First-principles data

Compound  Space group  Case  Method  Remark  Result
InB₃N₂Sb₂  P4̄m2, No. 115  -  PET-MAD-S 1.6 (machine-learned potential)  -  lowest optical phonon at the zone centre (negative if imaginary) -504.3 cm⁻¹
FeCo4Mn  P3m1  -  SevenNet-l3i5 (machine-learned potential)  -  volume 10.5 Å³ per atom
HfPd2Ag  I4/mmm  on the lattice of HfPd2Cu  PBEsol  -  lowest optical phonon at the zone centre (negative if imaginary) 134.2 cm⁻¹
LuCu₄In  F4̄3m, No. 216  +3.6% isotropic strain within the (001) plane  OFR2  -  density of states within about 0.2 eV of the Fermi level 0.118 states/eV per atom; energy relative to the unstrained cell 21.58 meV/atom; mean in-plane stress, positive in tension 6.261 GPa
Ti₂CSn  R3̄m, No. 166  -  PBEsol  -  resistivity times mean free path, ρλ (in the basal plane) 10.10 10⁻¹⁶ Ω m²; resistivity times mean free path, ρλ (along c) 19.08 10⁻¹⁶ Ω m²
CaBi₂O₆  P3̄1m, No. 162  +1% equibiaxial strain in (0001), other strain components zero  HSE06  -  calculated band gap 2.63 eV
NaCuInGaTe₄  I4̄, No. 82  -  PBEsol  -  mean electron mass 0.06 electron masses
Ga₃AlPAs₃  P3m1, No. 156  -2% isotropic strain within the (0001) plane  PBE0  -  calculated band gap 2.43 eV
PtPdSi  F-43m  -  HSE06  -  calculated band gap 0.00 eV
SrCaMg₄Al₂Sn₂  Amm2, No. 38  -  HSE12  -  volume 26.0 Å³ per atom
LiLaS₂  R3m, No. 160  -  PBEsol  -  energy of formation -1.77 eV per atom
FrKBr2  R-3m  on the lattice of FrKI2  PET-MAD-S 1.6+D3(BJ) (machine-learned potential)  -  lowest optical phonon at the zone centre (negative if imaginary) 15.37 cm⁻¹
BaMgSnSe₄  P4/nbm, No. 125  same cell size and shape as BaMgTiSe₄  HSE06  -  calculated smallest direct gap 2.604 eV
Sr₂RuH₆  Fm3̄m, No. 225  +3% equibiaxial strain in (001), other strain components zero  PBEsol  without LO-TO splitting  top optical phonon 1760 cm⁻¹
Al2PSb  R3m  +0.75% uniaxial strain along [0001]  r2SCAN  -  energy relative to the unstrained cell 0.560 meV/atom; uniaxial stress, positive in tension 0.962 GPa
ScPt₂Ag  P4/mmm, No. 123  same cell size and shape as ScPt₂Zn  r2SCAN+SOC  -  calculated band gap 0.00 eV
SrAcGaO₄  I4mm, No. 107  -  PBEsol  -  energy of formation -2.79 eV per atom
MgAgCl3  P-31m  +2.4% biaxial strain in the (11-20) plane  r2SCAN  without LO-TO splitting  top optical phonon 297 cm⁻¹
InAl3P2Sb2  R3m  +1.5% biaxial strain in the (0001) plane, other dimensions held  PET-OMat-S (machine-learned potential)  without LO-TO splitting  top optical phonon 412 cm⁻¹
Ag₄SrAs₂  R3̄m, No. 166  -  MN15-L  -  calculated band gap 0.00 eV
ScTaO₄  P2₁/c, No. 14  -  PET-OMAD-S (machine-learned potential)  -  volume 11.8 Å³ per atom
Cs2Ag2HfSe3S  P1  -  PBEsol  doubtful  hole mass (harmonic mean over directions) 0.802 m_e
ZrIn₂Ga  P4/mmm, No. 123  -  r2SCAN  -  resistivity times mean free path, ρλ (in the basal plane) 13.94 10⁻¹⁶ Ω m²; resistivity times mean free path, ρλ (along c) 13.72 10⁻¹⁶ Ω m²
AgGa₂PSe₂  I4̄m2, No. 119  -  r2SCAN  -  volume 23.2 Å³ per atom
MgZrO₃  Imma, No. 74  -  HSE06+BSE  -  binding energy of the lowest direct exciton 0.487 eV; refractive index at 589 nm with excitons 2.078
Ti₃S₃Se₂Te  R3, No. 146  under uniaxial strain of +3.6% in the [0001] direction  HSE06+D3(BJ)  -  density of states within about 0.2 eV of the Fermi level 0.163 states/eV per atom; energy relative to the unstrained cell 4.111 meV/atom; uniaxial stress, positive in tension 1.707 GPa
CuAl₃As₂Te₂  P4̄m2, No. 115  -  r2SCAN+D3(BJ)-ATM  without LO-TO splitting  top optical phonon 382 cm⁻¹
Ca4OS3  Pmn21  +1.2% shear strain between [100] and [010]  PBE0  -  calculated smallest direct gap 4.582 eV; energy relative to the unstrained cell 0.048 meV/atom; shear stress 0.050 GPa
InGa₃P₂Sb₂  P3m1, No. 156  -  r2SCAN+D3(BJ)-ATM  -  density of states within about 0.2 eV of the Fermi level 0.029 states/eV per atom
Zn₂SnSe₄  I4̄, No. 82  -  MACE-MPA-0 (machine-learned potential)  -  energy of formation -0.54 eV per atom
Ti₂VMo₉  Immm, No. 71  -  r2SCAN  -  density of states within about 0.4 eV of the Fermi level 0.673 states/eV per atom; highest zone-centre vibration of the computed cell 301.6 cm⁻¹; energy of mixing from VMo3 and TiMo3 in the Fm-3m structure -3.892 meV/atom
HgCdSSe  Pmm2, No. 25  -  PET-OMAD-S (machine-learned potential)  -  bulk modulus 54 GPa